Computed values

CoFe (Cmmm, #65), (100) face, 8.4 Å thick layer / PBE+rVV10L (remark: doubtful) / DOS spin polarization near EF: -70.03 %
NaLiGaH2 (I4mm, #107) / DFT-PBE / E_form: -0.1 eV/atom
Al2InGaTeSe3 (Cm, #8), two-dimensional (2D) nanosheet, 4L / r²SCAN+D3(BJ)-ATM (remark: doubtful) / EA: 4.7 eV
Si7CGe6 (R3m, #160) / GFN1-xTB (tight binding) / electronic density of states near the Fermi level (within about 0.4 eV): 0.093 states/eV per atom
Sn2GeSiO8 (C2, #5) / LAK (remark: doubtful: it includes the strain energy of another functional's geometry) / E_form: -2.0 eV/atom
beta-cobalt metal, (111) face, 10.0 Å thick layer / RPBE (remark: doubtful) / work function Φ: 5.1 eV [lab value: Co (fcc, Fm-3m): work function 5 eV]
ordered Sb2Se1.5Te1.5 (Cm, #8), two-dimensional (2D) nanosheet, 2L / r²SCAN+rVV10 (remark: doubtful) / E_vac − E_VBM: 5.3 eV
WMo, (100) film, about 8 Å thick, with Nb for the outermost Mo / DFT-PBEsol / electronic density of states near the Fermi level (within about 0.2 eV): 1.131 states/eV per atom
GeSi3 (R3m), (11-20) surface, 3.9 Å film, hydrogen-capped / BLYP / E_vac − E_VBM: 4.8 eV
ordered TaAs0.75P0.25 (C2, #5), neutral Ta-site vacancy (site 2 of 3), 32 atoms per supercell, pure elements as reference / DFT-r2SCAN / formation energy: 3.4 eV
W3Re (R-3m, #166) / DFT-r2SCAN / theoretical bandgap energy: 0.0 eV [lab value: W3Re (A15, Pm-3n): band gap 0 eV (a metal, no gap)]
wurtzite Si0.5Ge0.5 (P6_3mc, #186), (11-20) face, slab thickness 7.9 Å, H-passivated / DFT-r2SCAN / EA: 3.0 eV
MoVSeTe3 (P3m1, #156) / DFT (LDA) / DOS spin polarization near EF: -17.36 % / maximum site-projected spin moment: 0.956 μB
GaAlSbAs (R3m, #160), (11-20) face, 8.3 Å thick layer / WC / E_vac − E_VBM: 4.9 eV
InGaAu2S6 (P1) / PET-MAD-S 1.6 (machine-learned potential) / E_form: -0.4 eV/atom
HfTiZr2O8 (P-42m, #111) / DFT-PBEsol (remark: doubtful: the cell and its end members may not have kept one structure) / energy of mixing ΔE_mix (reference states: HfZrO4 and TiZrO4, both in space group Pban): -8.701 meV per atom
NbZrCN (P4/mmm, #123), (110) face, 6.7 Å thick layer / DFT-PBE / work function Φ: 2.8 eV
HfZrSi2O8 (Cm, #8), vanadium-on-Si substitution (site 2 of 2), 25% V-doped / DFT-r2SCAN / theoretical width of the largest electronic gap close to EF: 1.515 eV / theoretical energy gap between occupied and unoccupied states: 1.168 eV
cadmium germanium nitride (P3m1, #156), biaxially strained by +1% in the ordered crystal's own (0001) plane / AM05 (remark: doubtful) / electronic density of states near the Fermi level (within about 0.4 eV): 0.136 states/eV per atom
InGaPAs (R3m, #160), (11-20) face, 8.1 Å thick layer / DFT-HSE06 / EA: 3.6 eV
rhombohedral Bi (R-3m), (11-20) surface, 4.6 Å film / DFT (LDA) / work function Φ: 4.1 eV [lab value: Bi (R-3m): work function 4.17 eV (mean of literature values, contact potential)]
ScNbB2 (Pmn21), (100) surface, 6.3 Å film / DFT-PBE / specific surface energy: 2.5 J/m2
HfZrTi2W8 (P3m1, #156), neutral Ti-site vacancy (next to 3 Ti, 12 W and 1 Zr), 36-atom simulation cell / DFT-PBE / mean outward relaxation of the nearest neighbours around the defect: 0.013 angstrom / maximum host-atom displacement Δr_max: 0.046 angstrom
CoPtAl2 (P4/mmm, #123), (110) face, 4.2 Å thick layer / DFT (LDA) / magnetic moment per atom: 0.0 Bohr magnetons per atom
HfZr5Au2Ag (Fmm2, #42), (100) face, 6.9 Å thick layer / DFT-r2SCAN / specific surface energy: 1.8 J/m2
AlNbAs2Br2 (Pm), sheet, 1 layer / HSE06@PBE / theoretical smallest direct gap: 1.367 eV
Cu2InAlO4 (C2/m) / DFT-PBEsol / a-axis length: 11.52 angstrom / cell parameter along the b axis: 3.053 angstrom / c-axis length: 5.425 angstrom / crystal density: 5.855 g/cm³ / average nearest-neighbor distance ⟨dNN⟩: 1.887 angstrom / angle β between the conventional lattice vectors a and c: 98.25 °
Pt2S3Te, sheet / DFT (LDA) (remark: doubtful) / E_vac − E_VBM: 5.4 eV
In2AlPAs2 (Cm, #8), (010) face, 4.2 Å thick layer / RPBE+D3 / E_vac − E_VBM: 5.3 eV
Bi3SbS6, two-dimensional (2D) nanosheet / DFT-PBE / a-axis length: 3.997 angstrom / cell parameter along the b axis: 10.64 angstrom / out-of-plane distance between the outermost atoms: 5.400 angstrom
scandium orthoaluminate perovskite, (001) face, 9.9 Å thick layer / DFT-PBEsol / E_vac − E_VBM: 6.4 eV
BaAg2S2 (P-3m1), (11-20) surface, 4.3 Å film / DFT-PBEsol / EA: 2.6 eV